Compound  Space group  Case  Functional  Remark  Formation energy [eV]
tetragonal WSi2  I4/mmm  neutral W vacancy, 27-atom cell, W-rich  GGA-PBEsol  -  3.37
HfZr2TiO8  I-4  neutral Zr vacancy (4-fold site), 24-atom cell, from the pure elements  GGA-PBE  -  13.57
Ti₃ZrO₈  C222, no. 21  neutral oxygen vacancy defect (v(O)) (site 1 of 3), supercell size: 36 atoms, reference: pure elements  optB88-vdW  doubtful: it includes the strain energy of another functional's geometry  5.27
NbSiC₂  P3m1, no. 156  neutral silicon vacancy defect (v(Si)) (site 2 of 2), supercell size: 32 atoms, reference: pure elements  GGA-PBE  doubtful: it includes the strain energy of another functional's geometry  5.69
PbGeC₂  P4̄m2, no. 115  neutral carbon vacancy defect (v(C)), supercell size: 32 atoms, reference: pure elements  GGA-PBEsol  -  -0.01
PbTiO3  P4mm  neutral H interstitial, 30-atom cell, from the pure elements  r²SCAN  doubtful: it includes the strain energy of another functional's geometry  1.57
AlIn₅N₆  P3m1, no. 156  neutral nitrogen vacancy defect (v(N)) (site 6 of 6), supercell size: 36 atoms, reference: pure elements  GGA-PBE  doubtful: it includes the strain energy of another functional's geometry  2.14
β-Mg₂P₂O₇  -  neutral magnesium vacancy defect (v(Mg)), supercell size: 33 atoms, reference: pure elements  MACE-MPA-0 (machine-learned potential)  -  8.47
Sn₂GeSeTe₂  P3m1, no. 156  neutral tin vacancy defect (v(Sn)) (next to 6 Te), supercell size: 24 atoms, reference: pure elements  GGA-PBE  doubtful: it includes the strain energy of another functional's geometry  0.40
Hf2ZrNbN4  Cmmm  neutral C interstitial, 32-atom cell, from the pure elements  GGA-PBEsol  -  6.92
rhombohedral LaAlO₃  -  neutral aluminum vacancy defect (v(Al)), supercell size: 40 atoms, reference: pure elements  GGA-PBEsol  -  12.42
Ga₈Se₅S₃  P3m1, no. 156  neutral selenium vacancy defect (v(Se)) (site 5 of 5), supercell size: 48 atoms, reference: pure elements  r2SCAN+D3(BJ)-ATM  -  3.01
SnGeCSi₅  P1, no. 1  neutral silicon vacancy defect (v(Si)) (site 4 of 5), supercell size: 32 atoms, reference: pure elements  r²SCAN  -  0.68
CaS  R3̄m, no. 166  neutral sulfur vacancy defect (v(S)), Ca-rich chemical potentials, 32 atoms per supercell, biaxial ε∥ = +1.2% in (111)  GGA-PBE  -  0.45
ZrHf₅N₆  P31m, no. 157  neutral nitrogen vacancy defect (v(N)), supercell size: 36 atoms, reference: pure elements  PET-OMat-S (machine-learned potential)  -  3.45
Al₂Hf₅C₃  R3̄m, no. 166  neutral hafnium interstitial (Hfᵢ), supercell size: 30 atoms, reference: pure elements  PET-OMAD-S (machine-learned potential)  -  1.34